Calculated properties

Crystal; Space group; System; Method; Result
BiSc2; No. 129; (001) face; r²SCAN+rVV10; work function φ 3.03 eV
CdIn4C4H10F12; No. 160; -; HSE06 hybrid DFT; calculated band gap Eg 1.19 eV
NiZrWN4; Pnma; -; r2SCAN meta-GGA; formation energy -0.71 eV per atom
GdMo16O44; No. 1; -; r²SCAN+U; net spin moment 0.13 μB per atom